Task: estimate the r2SCAN result for triclinic In<sub>2</sub>Ga<sub>2</sub>B<sub>4</sub>AsP<sub>7</sub> [P1, no. 1].
Answer: hole effective mass m<sub>h</sub>* harmonically averaged over directions 0.269 mₑ

Task: estimate the HSE06 result for monoclinic KGaSe<sub>2</sub> [C2/c, no. 15].
Answer: hole effective mass m<sub>h</sub>* harmonically averaged over directions 1.093 mₑ

Q: What does HSE06 give for beta-Si<sub>3</sub>N<sub>4</sub>?
A: The hole effective mass m<sub>h</sub>* harmonically averaged over directions is 0.958 mₑ.

Q: What does PBEsol give for monoclinic ordered PbCdS<sub>1.5</sub>Te<sub>0.5</sub> [Cm, no. 8]?
A: The hole effective mass m<sub>h</sub>* harmonically averaged over directions is 0.458 mₑ, the Voigt–Reuss–Hill shear modulus is 18.59 GPa, the isotropic Young's modulus in the Voigt–Reuss–Hill (VRH) scheme is 50.07 GPa, the ν<sub>VRH</sub> is 0.347 and the longitudinal sound velocity v<sub>l</sub> (polycrystalline) is 3.305 km s⁻¹.